(110)-oriented intermetallic RuIr surface in #123, thickness t = 5.7 Å
functional: r²SCAN
remark: doubtful: it includes the strain energy of another functional's geometry
surface energy γ: 3.4 J m-2

(111)-oriented L12 Fe$_{3}$Pt surface, thickness t = 4.2 Å
functional: GGA-PBE
remark: doubtful: it includes the strain energy of another functional's geometry
surface energy γ: 1.9 J m-2

magnesium zinc oxide (MgZnO$_{2}$) in #8, (010)-oriented surface, thickness t = 6.5 Å
functional: MACE-MPA-0 (machine-learned potential)
surface energy γ: 1.1 J m-2

barium calcium gallium phosphide (BaCaGa$_{4}$P$_{4}$) in #164, (11$\bar{2}$0)-oriented surface, thickness t = 5.9 Å
functional: revPBE
remark: doubtful: it includes the strain energy of another functional's geometry
surface energy γ: 0.7 J m-2

(11$\bar{2}$0)-oriented ScCu$_{2}$N$_{2}$Cl surface in #187, thickness t = 4.8 Å
functional: GGA-PBEsol
surface energy γ: 0.7 J m-2

(10$\bar{1}$0)-oriented B4 zinc monoxide surface, thickness t = 8.4 Å
functional: MACE-MPA-0 (machine-learned potential)
surface energy γ: 0.9 J m-2

(11$\bar{2}$0)-oriented In$_{5}$P$_{2}$As$_{3}$ surface in #160, thickness t = 6.5 Å
functional: PET-MAD-S 1.6+D3(BJ) (machine-learned potential)
surface energy γ: 0.8 J m-2

(0001)-oriented intermetallic Ni$_{3}$Sn surface in #194, thickness t = 10.5 Å
functional: LDA
remark: doubtful: it includes the strain energy of another functional's geometry
surface energy γ: 1.8 J m-2